Crystal  Space group  Case  Method  Remark  Formation energy E_f [eV]
In7 P2 Sb5  #1  V_{In}^× (site 2 of 7), 28-site supercell, all Δμ = 0 relative to the elemental phases  HSE06 hybrid DFT  doubtful: it includes the strain energy of another functional's geometry  3.5
Co3 Sc2 Si1  #194  V_{Sc}^×, 36-site supercell, all Δμ = 0 relative to the elemental phases  r2SCAN meta-GGA  -  2.9